With optB86b-vdW, we obtain for a bilayer of α-In2Se3-type In2Te3 (fourfold side down) in AbBcA CbBaC stacking (sites lettered from the bottom, anions in capitals) (remark: not checked against measurements; rough, as the gap is nearly or fully closed; a layer's own planes slip at some shifts, so it may keep its form only by symmetry) an out-of-plane potential difference (top minus bottom, in vacuum) of -1423.4 mV, an interlayer shear frequency ωS in the rigid-layer model of 12.1 cm-1 and a rigid-layer breathing mode frequency of 18.8 cm-1.

Calculations on a bilayer of PtSSe (S-Pt-Se from the bottom) on PtS₂ in AbC AcB stacking (sites lettered from the bottom, anions in capitals, strained to a common lattice) with rev-vdW-DF2 (remark: not checked against measurements) yield an out-of-plane potential difference (top minus bottom, in vacuum) of 794.2 mV, an interlayer shear frequency ωS in the rigid-layer model of 20.2 cm-1 and a rigid-layer breathing mode frequency of 30.4 cm-1.

With rev-vdW-DF2, we obtain for ZrSSe(S-Zr-Se)/SnSe₂ in AbC BcA stacking, ZrSSe on top and its atoms listed from the bottom (sites lettered from the bottom, anions in capitals, strained to a common lattice) (remark: not checked against measurements) an out-of-plane potential difference (top minus bottom, in vacuum) of -10.4 mV, an interlayer shear frequency ωS in the rigid-layer model of 11.0 cm-1 and a rigid-layer breathing mode frequency of 29.5 cm-1.

With rev-vdW-DF2, we obtain for a bilayer of BiTeBr (Te-Bi-Br from the bottom) in AbC CaB stacking (sites lettered from the bottom, anions in capitals) (remark: not checked against measurements) an out-of-plane potential difference (top minus bottom, in vacuum) of -1540.0 mV.

With rev-vdW-DF2, we obtain for a parallel bilayer of H-WTe2 on SnS2 in AbC CaC stacking (sites lettered from the bottom, anions in capitals, strained to a common lattice) (remark: not checked against measurements; rough, as the gap is nearly or fully closed) an out-of-plane potential difference (top minus bottom, in vacuum) of 398.8 mV.

Calculations on a bilayer of boron phosphide on MoSSe (Se-Mo-S from the bottom) midway between AbA Ba and AbA Cb stacking (sites lettered from the bottom, anions in capitals, strained to a common lattice) with rev-vdW-DF2 (remark: not checked against measurements) yield an out-of-plane potential difference (top minus bottom, in vacuum) of -527.0 mV.

With rev-vdW-DF2, we obtain for a bilayer of GaSe-type Ga2SSe (Se-Ga-Ga-S from the bottom) on SnS2 midway between AbC AccA and AbC BaaB stacking (sites lettered from the bottom, anions in capitals, strained to a common lattice) (remark: not checked against measurements) an out-of-plane potential difference (top minus bottom, in vacuum) of -164.6 mV.

Calculations on a parallel bilayer of H-WTe2 on PtS2 in AbC BcB stacking (sites lettered from the bottom, anions in capitals, strained to a common lattice) with optB86b-vdW (remark: not checked against measurements) yield an out-of-plane potential difference (top minus bottom, in vacuum) of 373.7 mV, an interlayer shear frequency ωS in the rigid-layer model of 16.5 cm-1 and a rigid-layer breathing mode frequency of 27.7 cm-1.

Calculations on a bilayer of ZrSSe (Se-Zr-S from the bottom) on PtSe₂ in AbC AcB stacking (sites lettered from the bottom, anions in capitals, strained to a common lattice) with rev-vdW-DF2 (remark: not checked against measurements) yield an out-of-plane potential difference (top minus bottom, in vacuum) of 163.5 mV, an interlayer shear frequency ωS in the rigid-layer model of 14.1 cm-1 and a rigid-layer breathing mode frequency of 29.4 cm-1.

Calculations on a bilayer of HfSSe (Se-Hf-S from the bottom) on SnS2 in AbC AbC stacking (sites lettered from the bottom, anions in capitals, strained to a common lattice) with optB86b-vdW (remark: not checked against measurements) yield an out-of-plane potential difference (top minus bottom, in vacuum) of 75.5 mV, an interlayer shear frequency ωS in the rigid-layer model of 18.5 cm-1 and a rigid-layer breathing mode frequency of 31.2 cm-1.

With optB86b-vdW, we obtain for a parallel MgBr₂/SnSe₂ bilayer (MgBr₂ on top) halfway between AbC AbC and AbC BcA stacking (sites lettered from the bottom, anions in capitals, strained to a common lattice) (remark: not checked against measurements) an out-of-plane potential difference (top minus bottom, in vacuum) of 124.0 mV.

With HSE06-D3(BJ) on r2SCAN+rVV10 geometries, we obtain for a bilayer of GaSe-type GaInS2 (S-In-Ga-S from the bottom) on SnS2 in AbC CaaC stacking (sites lettered from the bottom, anions in capitals, strained to a common lattice) (remark: not checked against measurements) an out-of-plane potential difference (top minus bottom, in vacuum) of 434.0 mV.

Calculations on a bilayer of SnSSe (S-Sn-Se from the bottom) on SnSe₂ in AbC BaC stacking (sites lettered from the bottom, anions in capitals, strained to a common lattice) with HSE06-D3(BJ) on r2SCAN+rVV10 geometries (remark: not checked against measurements) yield an out-of-plane potential difference (top minus bottom, in vacuum) of 248.9 mV.

With HSE06-D3(BJ) on r2SCAN+rVV10 geometries, we obtain for a bilayer of α-In2Se3-type Al2Se3 (fourfold side down) in AbBcA BcCaB stacking (sites lettered from the bottom, anions in capitals) (remark: not checked against measurements) an out-of-plane potential difference (top minus bottom, in vacuum) of -3881.6 mV.

Calculations on a bilayer of GaSe-type GaInS2 (S-Ga-In-S from the bottom) on SnSe2 in AbC CbbC stacking (sites lettered from the bottom, anions in capitals, strained to a common lattice) with rev-vdW-DF2 (remark: not checked against measurements) yield an out-of-plane potential difference (top minus bottom, in vacuum) of -194.6 mV.

Calculations on an antiparallel bilayer of MgCl2 on PtSe2 in AbC BaC stacking (sites lettered from the bottom, anions in capitals, strained to a common lattice) with optB86b-vdW (remark: not checked against measurements) yield an out-of-plane potential difference (top minus bottom, in vacuum) of 168.8 mV, an interlayer shear frequency ωS in the rigid-layer model of 17.2 cm-1 and a rigid-layer breathing mode frequency of 34.6 cm-1.

Calculations on two-layer GaSe in parallel orientation (lower layer AbbA, upper layer BccB) (at -2% biaxial strain, sites lettered from the bottom, anions in capitals) with HSE06-D3(BJ) on r2SCAN+rVV10 geometries (remark: not checked against measurements) yield an out-of-plane potential difference (top minus bottom, in vacuum) of -15.6 mV.

With rev-vdW-DF2, we obtain for a bilayer of PtSSe (Se-Pt-S from the bottom) on H-MoTe2 midway between AbA BcA and AbA CaB stacking (sites lettered from the bottom, anions in capitals, strained to a common lattice) (remark: not checked against measurements) an out-of-plane potential difference (top minus bottom, in vacuum) of -863.2 mV.

Calculations on a bilayer of ZrSSe (Se-Zr-S from the bottom) on HfSe₂ in AbC CaB stacking (sites lettered from the bottom, anions in capitals, strained to a common lattice) with rev-vdW-DF2 (remark: not checked against measurements) yield an out-of-plane potential difference (top minus bottom, in vacuum) of 15.0 mV.

With r2SCAN+rVV10, we obtain for an antiparallel bilayer of CaI2 in AbC AcB stacking (sites lettered from the bottom, anions in capitals) (remark: not checked against measurements) an out-of-plane potential difference (top minus bottom, in vacuum) of -8.6 mV, a ΔV (electrostatic potential averaged over atomic sites, top layer − bottom layer) of -9.5 mV and an interlayer charge transfer (electrons moved from the lower to the upper layer) of 0.17 ×10¹² cm⁻².

With HSE06-D3(BJ) on r2SCAN+rVV10 geometries, we obtain for an antiparallel bilayer of MgCl2 on HfS2 in AbC AcB stacking (sites lettered from the bottom, anions in capitals, strained to a common lattice) (remark: not checked against measurements) an out-of-plane potential difference (top minus bottom, in vacuum) of 54.9 mV.

With HSE06-D3(BJ) on r2SCAN+rVV10 geometries, we obtain for AbBcBbA BcCaCcB-stacked bilayer WSi₂N₄ with parallel layer orientation (under a vertical pressure of 2 GPa, sites lettered from the bottom, anions in capitals) (remark: not checked against measurements) an out-of-plane potential difference (top minus bottom, in vacuum) of 188.2 mV.

With optB86b-vdW, we obtain for a bilayer of H-MoSeTe (Se-Mo-Te from the bottom) in AbA BaB stacking (sites lettered from the bottom, anions in capitals) (remark: not checked against measurements) an out-of-plane potential difference (top minus bottom, in vacuum) of 1291.5 mV, an interlayer shear frequency ωS in the rigid-layer model of 17.6 cm-1 and a rigid-layer breathing mode frequency of 28.6 cm-1.

With rev-vdW-DF2, we obtain for a bilayer of GaSe-type GaInSe2 (Se-In-Ga-Se from the bottom) on SnSe2 in AbC CaaC stacking (sites lettered from the bottom, anions in capitals, strained to a common lattice) (remark: not checked against measurements) an out-of-plane potential difference (top minus bottom, in vacuum) of 235.1 mV.

With optB86b-vdW, we obtain for a bilayer of SnSSe (Se-Sn-S from the bottom) on HfSe2 in AbC BcA stacking (sites lettered from the bottom, anions in capitals, strained to a common lattice) (remark: not checked against measurements) an out-of-plane potential difference (top minus bottom, in vacuum) of -429.4 mV, an interlayer shear frequency ωS in the rigid-layer model of 11.8 cm-1 and a rigid-layer breathing mode frequency of 28.1 cm-1.

With rev-vdW-DF2, we obtain for a ZrS₂-supported HfSSe layer (Se-Hf-S bottom to top) in AbC CbA registry (sites lettered from the bottom, anions in capitals, strained to a common lattice) (remark: not checked against measurements) an out-of-plane potential difference (top minus bottom, in vacuum) of 109.5 mV.

With rev-vdW-DF2, we obtain for a PtSSe/HfS₂ van der Waals bilayer midway between AbC AcB and AbC BaC stacking, upper PtSSe layer with Se facing HfS₂, S facing vacuum and Pt in between (sites lettered from the bottom, anions in capitals, strained to a common lattice) (remark: not checked against measurements) an out-of-plane potential difference (top minus bottom, in vacuum) of -720.3 mV.

Calculations on a bilayer of HfSSe (Se-Hf-S from the bottom) on HfS₂ in AbC AcB stacking (sites lettered from the bottom, anions in capitals, strained to a common lattice) with rev-vdW-DF2 (remark: not checked against measurements) yield an out-of-plane potential difference (top minus bottom, in vacuum) of 59.7 mV, an interlayer shear frequency ωS in the rigid-layer model of 13.3 cm-1 and a rigid-layer breathing mode frequency of 30.5 cm-1.